Computed values

* ZrNbV4Ir2 intermetallic in Pm: MS1 (remark: doubtful: it includes the strain energy of another functional's geometry) excess enthalpy over a mechanical mixture of P-4m2 ZrNb5Ir2 and P-4m2 ZrV5Ir2 15.79 meV per atom